RhIn (space group P2_13) by GGA-PBEsol => calculated bandgap energy 0.00 eV
Mg2Ge3 (space group Pnnm) by GGA-PBEsol => calculated bandgap energy 0.00 eV
Sr2CuZn (space group R3m), +3.6% uniaxial strain along [11-20] by HSEsol => calculated bandgap energy 0.00 eV
Al3PAs2 (space group P3m1), at 1.5 GPa by LDA (VWN) => calculated bandgap energy 1.26 eV
Mg7CdO8 (space group R-3m) by HSE06 hybrid DFT => calculated bandgap energy 4.10 eV
stannite-type Cu2ZnGeTe4 by MN15 => calculated bandgap energy 1.88 eV
AlPO4 (space group F-43m), on the lattice of AlVO4 by B1WC => calculated bandgap energy 5.99 eV; vs measured: unstrained AlPO4 (phase not stated): optical gap 8.1 eV
NbPt3Zn2 (space group P4/mmm) by r2SCAN+SOC => calculated bandgap energy 0.00 eV
Ta2AuGa (space group Cmm2) by GGA-PBEsol => calculated bandgap energy 0.00 eV
CsCu3Se2 (space group P-3m1) by RS-DDH => calculated bandgap energy 2.93 eV
BaAgCuZn (space group R3m) by AM05 => calculated bandgap energy 0.00 eV
cubic perovskite CsPbF3 by HSE06 hybrid DFT => calculated bandgap energy 3.81 eV